[r2SCAN+U+rVV10] N2H7VO5P in P21: V-site Vzz = 7.56 ×10²¹ V/m², V-site field-gradient asymmetry parameter = 0.06, V quadrupolar coupling constant CQ (absolute value) = 9.51 MHz, highest V NQR frequency = 2.04 MHz, P-site Vzz = 2.36 ×10²¹ V/m², P-site field-gradient asymmetry parameter = 0.96
[r2SCAN] In2AgY2 in Amm2: Ag-site Vzz = 13.5 ×10²¹ V/m², Ag-site field-gradient asymmetry parameter = 0.27
[r2SCAN] IrFeCaSi2 in I-4m2: Ca-site Vzz = -1.95 ×10²¹ V/m², Ca-site field-gradient asymmetry parameter = 0.19, Ca quadrupolar coupling constant CQ (absolute value) = 1.92 MHz, highest Ca NQR frequency = 0.410 MHz, Fe-site Vzz = 2.01 ×10²¹ V/m², Fe-site field-gradient asymmetry parameter = 0.40
[r2SCAN] Ru3CaO12 in R3c: Ca-site Vzz = 1.29 ×10²¹ V/m², Ca-site field-gradient asymmetry parameter = 0.00, Ca quadrupolar coupling constant CQ (absolute value) = 1.27 MHz, highest Ca NQR frequency = 0.273 MHz, Ru-site Vzz = 8.14 ×10²¹ V/m², Ru-site field-gradient asymmetry parameter = 0.60
[r2SCAN] Sr2Ni15Cu2 in R-3m: Sr-site Vzz = 3.90 ×10²¹ V/m², Sr-site field-gradient asymmetry parameter = 0.00, Sr quadrupolar coupling constant CQ (absolute value) = 28.8 MHz, highest Sr NQR frequency = 4.80 MHz, Cu-site Vzz = 2.37 ×10²¹ V/m², Cu-site field-gradient asymmetry parameter = 0.00
[r2SCAN] SnPdNiLaSb in P4/nmm: La-site Vzz = 2.50 ×10²¹ V/m², La-site field-gradient asymmetry parameter = 0.00, La quadrupolar coupling constant CQ (absolute value) = 12.4 MHz, highest La NQR frequency = 2.67 MHz, Ni-site Vzz = -1.05 ×10²¹ V/m², Ni-site field-gradient asymmetry parameter = 0.00
[r2SCAN+rVV10] ZnNa6Br8 in Fm-3m: Na-site Vzz = 0.23 ×10²¹ V/m², Na-site field-gradient asymmetry parameter = 0.61, Na quadrupolar coupling constant CQ (absolute value) = 0.577 MHz, highest Na NQR frequency = 0.306 MHz, Zn-site Vzz = 0.00 ×10²¹ V/m²
[r2SCAN+rVV10] Sr2C2At in C2/c: At-site Vzz = 15.4 ×10²¹ V/m², At-site field-gradient asymmetry parameter = 0.55
[r2SCAN] NbSnS2 in P63/mmc: Sn-site Vzz = 14.2 ×10²¹ V/m², Sn-site field-gradient asymmetry parameter = 0.00, Nb-site Vzz = -4.46 ×10²¹ V/m², Nb-site field-gradient asymmetry parameter = 0.00, Nb quadrupolar coupling constant CQ (absolute value) = 34.5 MHz, highest Nb NQR frequency = 5.75 MHz
[r2SCAN] VRhMnSe4 in P1: Mn-site Vzz = -2.29 ×10²¹ V/m², Mn-site field-gradient asymmetry parameter = 0.55, Mn quadrupolar coupling constant CQ (absolute value) = 18.3 MHz, highest Mn NQR frequency = 5.22 MHz, Rh-site Vzz = -1.94 ×10²¹ V/m², Rh-site field-gradient asymmetry parameter = 1
[r2SCAN] Y2CoZn3 in Cm: Co-site Vzz = 4.50 ×10²¹ V/m², Co-site field-gradient asymmetry parameter = 0.22, Co quadrupolar coupling constant CQ (absolute value) = 45.7 MHz, highest Co NQR frequency = 9.75 MHz
[r2SCAN] Al2MgY2 in P4/mbm: Y-site Vzz = -5.86 ×10²¹ V/m², Y-site field-gradient asymmetry parameter = 0.48, Mg-site Vzz = 0.80 ×10²¹ V/m², Mg-site field-gradient asymmetry parameter = 0.00, Mg quadrupolar coupling constant CQ (absolute value) = 3.87 MHz, highest Mg NQR frequency = 1.16 MHz
[r2SCAN] Zr3VSe6 in R-3: V-site Vzz = -0.51 ×10²¹ V/m², V-site field-gradient asymmetry parameter = 0.00, V quadrupolar coupling constant CQ (absolute value) = 0.639 MHz, highest V NQR frequency = 0.137 MHz, Se-site Vzz = -4.57 ×10²¹ V/m², Se-site field-gradient asymmetry parameter = 0.78
[r2SCAN+rVV10] ordered Cs0.375Rb0.125K0.5Br in R-3m: Cs-site Vzz = -3.79 ×10²¹ V/m², Cs-site field-gradient asymmetry parameter = 0.44, Cs quadrupolar coupling constant CQ (absolute value) = 0.314 MHz, highest Cs NQR frequency = 0.066 MHz, Rb-site Vzz = -2.04 ×10²¹ V/m², Rb-site field-gradient asymmetry parameter = 0.00
[r2SCAN] Pt3RuY4 in P4/mmm: Ru-site Vzz = 4.05 ×10²¹ V/m², Ru-site field-gradient asymmetry parameter = 0.00, Ru quadrupolar coupling constant CQ (absolute value) = 45.1 MHz, highest Ru NQR frequency = 13.5 MHz
[r2SCAN] SrRu2P2 in I4/mmm: Sr-site Vzz = -4.67 ×10²¹ V/m², Sr-site field-gradient asymmetry parameter = 0.00, Sr quadrupolar coupling constant CQ (absolute value) = 34.5 MHz, highest Sr NQR frequency = 5.74 MHz, Ru-site Vzz = 5.49 ×10²¹ V/m², Ru-site field-gradient asymmetry parameter = 0.00
[r2SCAN] ordered TiGa1.5Al1.5 in Pmmm: Ti-site Vzz = -0.82 ×10²¹ V/m², Ti-site field-gradient asymmetry parameter = 0.89, Ti quadrupolar coupling constant CQ (absolute value) = 4.92 MHz, highest Ti NQR frequency = 0.963 MHz
[r2SCAN+rVV10] Bi2S3 in R-3c: Bi-site Vzz = -0.64 ×10²¹ V/m², Bi-site field-gradient asymmetry parameter = 0.00, Bi quadrupolar coupling constant CQ (absolute value) = 6.49 MHz, highest Bi NQR frequency = 1.08 MHz, S-site Vzz = -6.07 ×10²¹ V/m², S-site field-gradient asymmetry parameter = 0.10
[r2SCAN] CuCaSr2Ba in P4/mmm: Ba-site Vzz = -0.03 ×10²¹ V/m², Sr-site Vzz = -6.26 ×10²¹ V/m², Sr-site field-gradient asymmetry parameter = 0.05, Sr quadrupolar coupling constant CQ (absolute value) = 46.1 MHz, highest Sr NQR frequency = 7.69 MHz, Ca-site Vzz = -2.81 ×10²¹ V/m²
[r2SCAN+U] MgFeV(P2O7)2 in P1: V-site Vzz = -7.06 ×10²¹ V/m², V-site field-gradient asymmetry parameter = 0.99, V quadrupolar coupling constant CQ (absolute value) = 8.88 MHz, highest V NQR frequency = 1.70 MHz
[r2SCAN+U] rubidium vanadyl phosphate in P212121: Rb-site Vzz = -3.71 ×10²¹ V/m², Rb-site field-gradient asymmetry parameter = 0.24, Rb quadrupolar coupling constant CQ (absolute value) = 12.0 MHz, highest Rb NQR frequency = 6.04 MHz, V-site Vzz = 6.60 ×10²¹ V/m², V-site field-gradient asymmetry parameter = 0.17
[r2SCAN+rVV10] YPb2RbCl8 in P2/m: Rb-site Vzz = 2.91 ×10²¹ V/m², Rb-site field-gradient asymmetry parameter = 0.18, Rb quadrupolar coupling constant CQ (absolute value) = 9.40 MHz, highest Rb NQR frequency = 4.73 MHz, Pb-site Vzz = 10.2 ×10²¹ V/m², Pb-site field-gradient asymmetry parameter = 0.99
[r2SCAN] TiHf2C2 in C2/m: Ti-site Vzz = -9.67 ×10²¹ V/m², Ti-site field-gradient asymmetry parameter = 0.82, Ti quadrupolar coupling constant CQ (absolute value) = 57.8 MHz, highest Ti NQR frequency = 11.5 MHz
[r2SCAN+rVV10] Ca4Sb2S in I4/mmm: Sb-site Vzz = -11.6 ×10²¹ V/m², Sb-site field-gradient asymmetry parameter = 0.00, Sb quadrupolar coupling constant CQ (absolute value) = 152 MHz, highest Sb NQR frequency = 45.7 MHz, S-site Vzz = 4.33 ×10²¹ V/m², S-site field-gradient asymmetry parameter = 0.00